DFT results

amorphous Si₃N₄ with surface densities of 4.3 NH₂ and 4.3 NH per nm², pyridine adsorbed, 1.16 nm² supercell | r²SCAN+rVV10 (remark: one patch of a glass that a learned potential made; the slab has a lower form) | shortest distance from the molecule's N to the surface's Si 2.22 Å | net Bader charge of the adsorbed molecule 0.00 e
amorphous SiO₂ with a surface F density of 4.1 nm⁻², (cyclopentadienyl)tris(dimethylamido)hafnium adsorbed, 1.45 nm² supercell | r²SCAN+rVV10 (remark: one patch of a glass that a learned potential made; the slab has a lower form) | shortest distance from the molecule's N to the surface's Si 1.94 Å | shortest distance from the molecule's Hf to the surface's F 2.26 Å | elongation of the molecule's most stretched Hf-N bond on adsorption 15 % | net Bader charge of the adsorbed molecule 0.11 e